Simulation summary

At the Stillinger-Weber (force field) level, CdZnSSe (P3m1) (external pressure of 1 GPa) shows a lowest optical phonon at the zone centre (negative if imaginary) of 57.27 cm⁻¹.
According to PET-OMat-S (machine-learned potential), Cs2TlBiF6 (Fm-3m) has a lowest optical phonon at the zone centre (negative if imaginary) of -69.83 cm⁻¹.
According to PET-OMat-S (machine-learned potential), GaAl4N5 (R3m) has a lowest optical phonon at the zone centre (negative if imaginary) of 111.9 cm⁻¹.
According to PET-OMat-S+D3(BJ) (machine-learned potential), HfGeSn3S5Se5 (P3m1) has a lowest optical phonon at the zone centre (negative if imaginary) of 12.47 cm⁻¹.
According to PET-OMat-S (machine-learned potential), Al4P2AsSb (Pmm2) (biaxial ε_∥ = -3%, (010) plane) has a lowest optical phonon at the zone centre (negative if imaginary) of 67.23 cm⁻¹.
At the PBE+D3(BJ) level, MoSeTe (P-3m1) (biaxial ε_∥ = -2.4%, (0001) plane) shows a lowest optical phonon at the zone centre (negative if imaginary) of 31.69 cm⁻¹.
According to PET-MAD-S 1.6 (machine-learned potential), InHfN2F (P-6m2) has a lowest optical phonon at the zone centre (negative if imaginary) of -108.4 cm⁻¹.
According to r2SCAN, Cu3Au-type TiPt3 has a lowest optical phonon at the zone centre (negative if imaginary) of 100.9 cm⁻¹.
According to PBEsol, Ga4PAs3 (P-43m) (at the lattice parameters of In4PAs3) has a lowest optical phonon at the zone centre (negative if imaginary) of 83.78 cm⁻¹.
According to PBEsol, Li3OCl (Pm-3m) (+2.25% biaxial strain in the (111) plane, other dimensions held) has a lowest optical phonon at the zone centre (negative if imaginary) of 125.2 cm⁻¹ and a mean electronic relative permittivity of 3.208.
According to MACE-MPA-0 (machine-learned potential), CrFe2B3 (Amm2) has a lowest optical phonon at the zone centre (negative if imaginary) of 156.3 cm⁻¹.
At the MACE-MPA-0 (machine-learned potential) level, Ga3BIn (Pm-3m) shows a lowest optical phonon at the zone centre (negative if imaginary) of -34.54 cm⁻¹.
At the PBE level, Na2PtO2 (Immm) (under uniaxial strain of +0.5% in the [001] direction) shows a lowest optical phonon at the zone centre (negative if imaginary) of 118.2 cm⁻¹, a mean electronic relative permittivity of 4.441 and a long-wavelength refractive index (mean over directions) of 2.107.
According to PBEsol+D3, NaLuS2 (R-3m) (+3.6% shear, axes [1-100] and [11-20]) has a lowest optical phonon at the zone centre (negative if imaginary) of 138.2 cm⁻¹.
According to vdW-DF-C09, TlRbH2 (P4/mmm) has a lowest optical phonon at the zone centre (negative if imaginary) of -112.2 cm⁻¹.
At the MACE-MPA-0+D3(BJ) (machine-learned potential) level, Al3GaS6 (R3) shows a lowest optical phonon at the zone centre (negative if imaginary) of 107.0 cm⁻¹.